Calculated properties

Q: What does DFT (r2SCAN) give for Li2Hf6Os5Cu2Sb6 [C2]?
A: The magnetization M is 0.00 μB/atom.

Q: What does r²SCAN+rVV10 give for CsNb4Si4Sb4 [Cmmm]?
A: The magnetization M is 0.00 μB/atom.

Task: estimate the DFT (r2SCAN) result for Mn4VN5 [I4/mmm].
Answer: magnetization M 0.00 μB/atom

Task: estimate the DFT (r2SCAN) result for K2Si2O5 [P21/c].
Answer: magnetization M 0.00 μB/atom

Q: What does r²SCAN+rVV10 give for (COS)(CO2)7 [P21]?
A: The magnetization M is 0.00 μB/atom.

Task: estimate the DFT (r2SCAN) result for NiSbAs [P213].
Answer: magnetization M 0.00 μB/atom

Q: What does DFT (r2SCAN) give for AgSc3S4Cl2 [C2/m]?
A: The magnetization M is 0.00 μB/atom.

Task: estimate the r²SCANh result for NaBiS2 [P41212].
Answer: magnetization M 0.00 μB/atom

Task: estimate the DFT (r2SCAN) result for Pd3Sn2S2 [R-3m].
Answer: magnetization M 0.00 μB/atom

Task: estimate the r²SCAN+rVV10 result for CaTa2F12 [R-3].
Answer: magnetization M 0.00 μB/atom

Q: What does hybrid DFT (HSE06) give for Mn2TiO5 [Cmc21]?
A: The magnetization M is 0.00 μB/atom.

Task: estimate the r²SCAN+rVV10 result for CsNb3O6 [P-62m].
Answer: magnetization M 0.00 μB/atom

Q: What does DFT (r2SCAN) give for Rh3AgSn2 [C2/m]?
A: The magnetization M is 0.00 μB/atom.

Task: estimate the DFT (r2SCAN) result for Ta3Co4Si4 [Immm].
Answer: magnetization M 0.00 μB/atom

Q: What does DFT (r2SCAN) give for ScRu2 [Fd-3m] (remark: the magnetic order is undecided)?
A: The magnetization M is 0.10 μB/atom.

Q: What does r²SCAN+rVV10 give for AsS3 [C2]?
A: The magnetization M is 0.00 μB/atom.

Q: What does DFT (r2SCAN) give for Zn4TiGe2SiN8 [P2]?
A: The magnetization M is 0.00 μB/atom.

Q: What does DFT (r2SCAN) give for Mg2RhN2 [I4/mmm]?
A: The magnetization M is 0.00 μB/atom.

Task: estimate the DFT (r2SCAN) result for CsRuIrSi2 [I-4m2].
Answer: magnetization M 0.00 μB/atom

Task: estimate the DFT (r2SCAN) result for W10Ge10Si9 [Amm2].
Answer: magnetization M 0.00 μB/atom

Task: estimate the DFT-PBEsol result for YbPtAuIn [F-43m].
Answer: magnetization M 0.00 μB/atom

Task: estimate the DFT (r2SCAN) result for Sr3Al(BO3)3 [R-3].
Answer: magnetization M 0.00 μB/atom

Q: What does DFT (r2SCAN) give for Mo3Ni20B6 [Fm-3m]?
A: The magnetization M is 0.00 μB/atom.

Task: estimate the hybrid DFT (HSE06) result for full-Heusler Ru2TiGe.
Answer: magnetization M 0.00 μB/atom

Q: What does DFT (r2SCAN) give for HfZrBeGe3Se [P4/nmm]?
A: The magnetization M is 0.00 μB/atom.

Q: What does r²SCAN+rVV10 give for Cd2Zn2TeSe3 [C2]?
A: The magnetization M is 0.00 μB/atom.

Q: What does DFT (r2SCAN) give for Na2Ir3O9 [Cmcm]?
A: The magnetization M is 0.00 μB/atom.

Task: estimate the r²SCAN0 result for Mg8(TeO4)(SO4)7 [Cm].
Answer: magnetization M 0.00 μB/atom

Q: What does DFT (r2SCAN) give for Ca2Fe2N3 [C2/m]?
A: The magnetization M is 0.00 μB/atom.

Q: What does r²SCAN+rVV10 give for Y2S3 [Pnma]?
A: The magnetization M is 0.00 μB/atom.

Task: estimate the r²SCAN+rVV10 result for rock salt HfC.
Answer: magnetization M 0.00 μB/atom

Q: What does DFT (r2SCAN) give for RuSbAs [P212121]?
A: The magnetization M is 0.00 μB/atom.